Simulation summary

crystal; space group; case; functional; remark; result
antiperovskite Y₃AlC; -; hole carriers; HSE06 with spin–orbit coupling; -; "thermoelectric power at 300 K and a carrier density of 1e+18 cm⁻³ -32 μV/K; thermoelectric power at 300 K and a carrier density of 1e+19 cm⁻³ -31 μV/K; thermoelectric power at 300 K and a carrier density of 1e+20 cm⁻³ -8 μV/K; thermoelectric power at 300 K and a carrier density of 1e+21 cm⁻³ 37 μV/K"
tetragonal Ba₂CaWO₆; I4/m, #87; hole carriers; r2SCAN with spin–orbit coupling; -; "thermoelectric power at 300 K and a carrier density of 1e+18 cm⁻³ 786 μV/K; thermoelectric power at 300 K and a carrier density of 1e+19 cm⁻³ 588 μV/K; thermoelectric power at 300 K and a carrier density of 1e+20 cm⁻³ 389 μV/K; thermoelectric power at 300 K and a carrier density of 1e+21 cm⁻³ 194 μV/K"
PtN2; Pa-3; electrons; HSE06 with spin–orbit coupling; -; "thermoelectric power at 300 K and a carrier density of 1e+18 cm⁻³ -598 μV/K; thermoelectric power at 300 K and a carrier density of 1e+19 cm⁻³ -403 μV/K; thermoelectric power at 300 K and a carrier density of 1e+20 cm⁻³ -230 μV/K; thermoelectric power at 300 K and a carrier density of 1e+21 cm⁻³ -146 μV/K"
CsLi(NH2)2; P6222; holes; HSE06 with spin–orbit coupling; The holes are so heavy that they may hop rather than move in bands, which the calculation assumes; "thermoelectric power at 300 K and a carrier density of 1e+18 cm⁻³ 771 μV/K; thermoelectric power at 300 K and a carrier density of 1e+19 cm⁻³ 573 μV/K; thermoelectric power at 300 K and a carrier density of 1e+20 cm⁻³ 373 μV/K; thermoelectric power at 300 K and a carrier density of 1e+21 cm⁻³ 166 μV/K"
tetragonal Ba₂HfTe₂S₂; I4/mmm, #139; electron carriers; r2SCAN with spin–orbit coupling; The undoped crystal's own electrons and holes change the coefficient by 10 μV/K or more up to 10¹⁹ per cm³ at 600 K and up to 10¹⁹ at 900 K, and the second set's often at heavier doping and lower temperature too. Those values hang on the gap, and on giving electrons and holes the same relaxation time. r2SCAN usually makes a gap too narrow. HSE06 gives these bands a gap of 0.56 eV; "thermoelectric power at 300 K and a carrier density of 1e+18 cm⁻³ -438 μV/K; thermoelectric power at 300 K and a carrier density of 1e+19 cm⁻³ -248 μV/K; thermoelectric power at 300 K and a carrier density of 1e+20 cm⁻³ -68 μV/K"
rhombohedral Bi₃O₃(AsO₄); R3m, #160; electron carriers; r2SCAN with spin–orbit coupling; -; "thermoelectric power at 300 K and a carrier density of 1e+18 cm⁻³ -618 μV/K; thermoelectric power at 300 K and a carrier density of 1e+19 cm⁻³ -421 μV/K; thermoelectric power at 300 K and a carrier density of 1e+20 cm⁻³ -231 μV/K; thermoelectric power at 300 K and a carrier density of 1e+21 cm⁻³ -68 μV/K"
monoclinic SrTiSiO₅; C2/c, #15; hole carriers; HSE06 with spin–orbit coupling; -; "thermoelectric power at 300 K and a carrier density of 1e+18 cm⁻³ 701 μV/K; thermoelectric power at 300 K and a carrier density of 1e+19 cm⁻³ 503 μV/K; thermoelectric power at 300 K and a carrier density of 1e+20 cm⁻³ 310 μV/K; thermoelectric power at 300 K and a carrier density of 1e+21 cm⁻³ 143 μV/K"
monoclinic La₂SiO₅; C2/c, #15; electron carriers; r2SCAN with spin–orbit coupling; -; "thermoelectric power at 300 K and a carrier density of 1e+18 cm⁻³ -467 μV/K; thermoelectric power at 300 K and a carrier density of 1e+19 cm⁻³ -273 μV/K; thermoelectric power at 300 K and a carrier density of 1e+20 cm⁻³ -108 μV/K; thermoelectric power at 300 K and a carrier density of 1e+21 cm⁻³ 2 μV/K"